Calculated properties

HSE06 ΔSCF on r2SCAN+rVV10 geometries predicts that a C atom (in C9H21O3Ti; bonded to H, O and 2 C; one of 3 alike) of the adsorbed product of the step Si-H* + Ti(OiPr)4 → Si-Ti(OiPr)3* + iPrOH on H:Si0.5Ge0.5(100)-(2×1) with both atoms of every dimer singly H-terminated (coverage 0.82 per nm²) (remark: not checked against measurements; one random arrangement of the alloy; the product may have lower forms) has a core-level C 1s binding-energy shift (relative to C bonded to H, O and 2 C in gaseous Ti(OiPr)4) of -0.44 eV.
RPBE//rev-vdW-DF2 predicts that the reaction TiCpCl* → TiCl* + (Cp)* on Si/Ti-terminated Ti5Si3(0001) (remark: this method puts whole depositions too far uphill; the program warned about an electronic state) has a reaction energy for separately adsorbed reactants and products of 0.18 eV.
ωB97X-D3(BJ) predicts that gaseous SeMe(OSiMe3)⁺ (doublet, cation of: methyl(trimethylsiloxo)selenium) has a Hirshfeld partial charge on selenium of 0.57 e, a Hirshfeld fragment charge of the CH3 ligand of 0.20 e, a net Hirshfeld charge on the Me3SiO ligand of 0.23 e, a Hirshfeld spin on Se of 0.69, a CH3 spin population (Hirshfeld) of 0.06 and a Hirshfeld (stockholder) spin population on the Me3SiO ligand of 0.26.
hybrid DFT (HSE06) predicts that the N-N pair (N_O–N_O) in sinoite (disilicon dinitride oxide) (in its lowest form at each charge) (remark: not checked against measurements) has a ΔE_form at ε_vol = -1.5% (hydrostatic), q = +2, EF at VBM of 113 meV, a ΔE_form at ε_vol = +1.5% (hydrostatic), q = +2, EF at VBM of -122 meV, a ΔE_form (-2% biaxial strain, (001) plane, q = +2, EF at VBM) of 219 meV, a ΔE_form (+2% biaxial strain, (001) plane, q = +2, EF at VBM) of -376 meV, a ΔE^f (q = +2, EF = Ev, σ ∥ [100], ε = -1%) of -43 meV and a ΔE^f (q = +2, EF = Ev, σ ∥ [100], ε = +1%) of 25 meV.
RPBE predicts that a 5-atom Fe cluster on Cu(100) (lowest form found, unreacted with the surface) (remark: the same calculation in r2SCAN+rVV10 missed its lab check) has an average adatom–adatom binding energy per atom of the cluster, isolated-adatom reference (positive = attractive) of 0.81 eV, a reaction energy for cluster(N) → cluster(N−1) + isolated adatom, all adsorbed of 0.99 eV, a ΔE per atom relative to bulk metal of 0.97 eV, a cohesive energy per atom of the adsorbed cluster, including its bonding to the surface, vs. free atoms (positive = bound) of 3.30 eV and an E_frag (3 + 2 atoms, fragments adsorbed) of 1.34 eV.
binary-encounter-Bethe (BEB) theory on G0W0 levels//ωB97X-D3(BJ) gives gaseous MoOCl(OEt) (name: chloro(ethoxo)oxomolybdenum) (remark: not checked against measurements) a maximum total ionisation cross section by electron impact of 17.2 Å² and an electron ionization (EI) cross-section peak energy of 79 eV.
rev-vdW-DF2//r2SCAN+rVV10 gives the etch step SF6(g) → 4 F (each on 1 Si) + SF2 (on 1 C) (SF6 breaking its S-F bond) on bare 4H-SiC(11-20) (1.07 nm² cell) (remark: not checked against measurements; its electronic state is in doubt) an energy of reaction, separated reactants to product of -9.77 eV.
RPBE on r2SCAN+rVV10 geometries gives one Sc atom on suspended single-layer 1H-MoSe2 with one O substituting for Se on the upper side (remark: not checked against measurements) an activation energy for penetration of the sheet from its lowest-energy site of 2.58 eV.
rev-vdW-DF2 gives atomic F on Al-terminated RuAl(100) with 14.9 F per nm² preadsorbed (1.07 nm² cell) (remark: this method missed its lab check on clean surfaces; the surface itself rearranges; the layer rearranges into a higher form than its reference, and a lower one may exist) an E_ads (negative if bound) of -4.80 eV and a ΔΔE_ads vs. clean surface (positive = weaker binding) of 1.13 eV.
r2SCAN+rVV10 predicts that the band of the symmetric N-H stretch of weakly hydrogen-bonded NH2 bonded to Hf and Si (2 modes per cell) at the reacting site after the step N-H* + N-HfCl3* → (N)2HfCl2* + HCl (earlier: HfCl4 binds at N-H and loses Cl as HCl) on β-Si3N4(0001) covered with NH2 (6.0 nm⁻²) and NH (6.0 nm⁻²) (1.5 nm² cell) (remark: such values missed their lab check in r2SCAN+rVV10; the product may have lower forms) has a harmonic band position averaged over modes with intensities as weights of 3401 1/cm and a harmonic frequency of the deuterated isotopologue (D replacing H) of 2465 1/cm.
r2SCAN+rVV10 gives a 5L MoSe2 stack with AbA BcB CaC BcB AbA stacking (sites lettered from the bottom, anions in capitals) (remark: not checked against measurements) a ⟨φ⟩_5 − ⟨φ⟩_4 (layer averages of the electrostatic potential at the atoms, numbered from the lowest layer) of 40.6 mV and an electron transfer into layer 5 from the underlying layer 4 of -1.42 ×10¹² cm⁻².
LAK ΔSCF on r2SCAN geometries gives an O atom (neighbours Ga at 1.86 Å (which has 4 O), In at 2.04 Å (5 O), In at 2.31 Å (5 O); 1.98 Å from the defect) at an O vacancy (charge +2; the missing O was bonded to 1 In and 2 Ga; nearest metals Ga at 2.2 Å, In at 2.2 Å, Ga at 2.8 Å, Zn at 3.0 Å and In at 3.1 Å) in amorphous indium gallium zinc oxide with an atomic ratio of In:Ga:Zn = 2:3:1 (remark: not checked against measurements; a learned potential made the glass; without the cell's charged background, about 0.2 eV higher per unit of positive charge) an O 1s chemical shift in binding energy, referenced to the average of all O sites in the defect-free film of 0.29 eV.
RPBE on rescaled r2SCAN geometries predicts that an extra B atom in amorphous Ti35Si22N43 (in one cell, at the highest saddle of the easiest endless path, with nearby atoms N 1.90, Si 1.96, Ti 2.03, Si 2.09, Ti 2.16, Ti 2.24 Å away, without zero-point energy) (remark: not checked against measurements; a most stable site has a host atom moved to another place, and a lower one may have been missed; for H in metallic glasses such barriers are mostly above the measured ones; a learned potential made the glass) has an Ea,diff of 2.23 eV.
DFT (PBEsol) gives the band of the symmetric Mo-Cl stretch of Cl bonded to Mo (mixed with the skeletal bend at Mo bonded to two Cl and three O; torsion of OH bonded to Si; one mode per cell) at the reacting site after the step O-MoOCl3* + H2O → O-MoOCl2(OH)* + HCl (earlier: MoOCl4 binds at O-H and loses Cl as HCl) on α-cristobalite SiO2(101) with a single-silanol density of 4.9 nm⁻² (1.6 nm² cell) (remark: not checked against measurements; the product may have lower forms; less sure, as it couples to atoms that were held) an infrared band strength per cell for out-of-plane polarisation of 1.7 km/mol.
PBEsol ΔSCF on r2SCAN+rVV10 geometries gives a surface O atom (bonded to 2 Al, and to Ta of the adsorbate; 0.1 Å above the adsorbate-free surface's top heavy atom; one of 2 alike) beside the adsorbed product of the step O-H* + O-TaCl4* → (O)2TaCl3* + HCl (earlier: TaCl5 binds at O-H and loses Cl as HCl) on hydroxylated alpha-phase Al2O3 (0001) with 15.3 × 10¹⁴ bridging OH groups per cm² (coverage 0.73 per nm²) (remark: its lab check passed, but had no case like this; the product may have lower forms) an O 1s BE (vs. E_vac of the adsorbate-free surface, one-point calibration to experiment) of 534.61 eV and an O 1s binding energy shift relative to the substrate peak of 0.26 eV.
HSEsol predicts that Ca on La's site next to Hf on Al's site in rhombohedral LaAlO3 [R-3c] (in its lowest form at each charge) (remark: rough, as the host's stress is far from linear; the supercell may bias an open shell's anisotropy; not checked against measurements) has a change in formation energy per unit tensile biaxial strain in the (001) plane for charge state +1 with the Fermi level at the valence band maximum of -317 meV/%, a strain derivative of the defect formation energy for uniaxial stress along [100] (tensile strain positive), charge state +1, EF at the VBM, minimum over defect orientations of -92 meV/% and a max. dE_f/dε over orientations (uniaxial stress ∥ [100], tensile ε > 0, q = +1, EF = E_VBM) of -37 meV/%.
RPBE//rev-vdW-DF2 predicts that Si2Cl6* → 2 SiCl3* on Si-terminated NbSi2(10-12) with 3.9 nm⁻² of preadsorbed Si (1.53 nm² cell) (remark: the search may have missed a lower arrangement of the layer; the clean surface's value is doubtful; DFT didn't follow the whole path; it binds differently on the clean surface) has a TS energy shift, covered minus clean surface, gas-referenced of 0.06 eV.
r2SCAN+rVV10 gives the reaction PH2C(CH3)3(g) → PHC(CH3)3* + H* (dissociative adsorption; PHC(CH3)3 goes to the Ga atom and H to the As atom) at two bonded surface atoms (bare Ga and bare As) on (111)A-oriented GaAs with a clean 2×2 surface (1.66 nm² cell) (remark: this method missed its lab check on barriers) an activation energy from the adsorbed state of 1.37 eV, a transition state energy with respect to the isolated reactants of 0.43 eV and an Ea,rev of 0.86 eV.
LAK ΔSCF on r2SCAN geometries predicts that a Ga atom (neighbours O at 1.82, 1.85 and 1.94 Å; H at 1.63 Å; nearest metal Ga at 2.92 Å; 1.63 Å from the defect) at an O vacancy holding two H (charge 0; as two H on metals; the missing O was bonded to 2 Ga and 1 Zn; nearest metals Ga at 1.8 Å, Zn at 2.0 Å, Zn at 3.0 Å, Zn at 3.1 Å and Ga at 3.2 Å) in Ga-Zn-O in the amorphous phase (Ga:Zn at. ratio 1:1) (remark: not checked against measurements; a learned potential made the glass; includes a lasting rearrangement of the glass) has a Ga 2p chemical shift in binding energy, referenced to the average of all Ga sites in the defect-free film of 0.11 eV.
rev-vdW-DF2 gives W(NtBu)2(NMe2)2 adsorbed on bare TiN(111), ending in Ti (coverage 0.68 per nm², reacted: split into WC10H24N3 (on Ti), C2H5N (on Ti) and H (on Ti), 1 W-N and 1 C-H bonds opened) (remark: the same calculation in r2SCAN+rVV10 missed its lab check; other products may be lower) an E_ads for reactive adsorption from the gas phase (negative if exothermic) of -7.77 eV.
rev-vdW-DF2 predicts that CH2OH adsorbed on Ir(211) precovered with 12.8 F per nm² (1.09 nm² cell) (remark: this method missed its lab check on clean surfaces) has a formation energy referenced to gas-phase CH4, H2O and H2 of 0.00 eV.
rev-vdW-DF2 with HSE06 band edges gives P on Bi's site in Aurivillius-phase SrBi2Ta2O9 [Cmc21] (with the pure elements as reservoirs) (remark: not checked against measurements) a formation energy with the Fermi level at midgap of -1.59 eV and a q minimizing the formation energy E_f(q) at EF = Eg/2 above the VBM of 2 e.
PW6B95-D3(BJ)//ωB97X-D3(BJ) predicts that the protolytic elimination of HBr from BBr(OCH3)2 + CH3OH to form B(OCH3)3 in the gas phase has an enthalpy change of the reaction at 298 K of -53.5 kJ mol⁻¹.
r2SCAN ΔSCF gives the F-Zr pair (F_O–Zr_Hf) in monoclinic hafnium(IV) oxide [P2_1/c, no. 14] (charge -1, on the O site with 3 Hf at 2.04 to 2.14 Å, atom: F with 2 Hf at 2.15 to 2.24 Å, 1 Zr at 2.26 Å and 6 O at 2.46 to 2.78 Å, part of the defect) (remark: such values missed their lab check, which had only other elements) a F 1s core-level shift with respect to F_O in the +1 charge state of -0.76 eV, an initial-state component of the F 1s XPS chemical shift, referenced to fluorine substituting for oxygen in the +1 charge state of -0.65 eV and a final-state contribution to the F 1s core-level shift relative to F on the O site in charge state +1 of -0.11 eV.